crystal, system, theory, remark, log10 of the rate constant of the reaction from the adsorbed state in s⁻¹ (250 °C)
clean (110) facet of W, "reaction [C2H3O2]* + Hf(MeCp)2Me2 → Me* + [C2H3O2]Hf(MeCp)2Me* (Hf(MeCp)2Me2 = dimethylbis(methylcyclopentadienyl)hafnium) at a full inhibitor layer of acetic acid (bound by AcOH → C2H3O2* + ½ H2; 7.4 per nm²), less one molecule per cell,, 10 Pa gas pressure, 1.48 nm² cell", transition-state theory on optB88-vdW//r²SCAN+rVV10, "not checked against measurements; from a constrained structure, not a true saddle; its electronic state is in doubt; with estimated vibrations", -28.2
"hydroxylated (1̄11) surface of monoclinic HfO₂ with terminal and bridging OH coverages of 2.3 and 2.3 nm⁻², respectively", "reaction RuCp2 → Ru(C5H5)* + C5H5* (RuCp2 = bis(cyclopentadienyl)ruthenium), 10 Pa gas pressure, 1.31 nm² cell", transition-state theory on HSE06-D3(BJ)//r²SCAN+rVV10, r2SCAN+rVV10 missed its lab check on sticking probabilities; the adsorbed and transition states count from slightly different forms of the surface; with estimated vibrations, -6.7
dried amorphous SiO₂ surface exposing strained Si sites (free OH density 1.4 nm⁻²), "reaction O-[C3H9Si]* + HfCl4 → O-HfCl3* + [C3H9Si]Cl at a full inhibitor layer of (dimethylamino)trimethylsilane (bound by SiMe3(NMe2) → SiC3H9* + C2H6N*; 0.7 per nm²), 10 Pa gas pressure, 1.45 nm² cell", transition-state theory on optB88-vdW//r²SCAN+rVV10, not checked against measurements; one patch of a glass that a learned potential made; the slab has a lower form; with estimated vibrations, -8.3
clean (0001) facet of Ru, "reaction Co(iPr-amd)2 → Co(iPr-amd)* + iPr-amd* (Co(iPr-amd)2 = bis(N,N'-diisopropylacetamidinato)cobalt), 10 Pa gas pressure, 1.57 nm² cell", transition-state theory on rev-vdW-DF2//r²SCAN+rVV10, this method missed its lab check on sticking probabilities; a higher saddle may lie on the way; crowded by its periodic images; the adsorbed molecule has a nearly broken bond; with estimated vibrations, 10.5